Simulation summary

Q: What does r²SCAN+rVV10 give for Ta2O3 [#148]?
A: The mean voltage with Li down to 0.05 V is 0.79 V, the capacity for Li down to 0.05 V is 392 mAh/g and the change of volume with Li down to 0.05 V is 60 %.

Task: estimate the r²SCAN result for Ta2NbO8 [C2/m].
Answer: mean voltage with Li down to 0.05 V 0.99 V, capacity for Li down to 0.05 V 736 mAh/g and change of volume with Li down to 0.05 V 68 %

Q: What does r²SCAN+rVV10 give for Sc7Zr2S11 [#12]?
A: The mean voltage with Li down to 0.05 V is 0.29 V, the capacity for Li down to 0.05 V is 694 mAh/g and the change of volume with Li down to 0.05 V is 90 %.